Computed values

Compound, Space group, Case, Theory, DOS within ~0.2 eV of E_F [states/eV per atom], Average v_F [10⁵ m/s]
AlPN2, P-6m2, on the lattice of AlBN2, DFT (LDA), 0.328, 6.914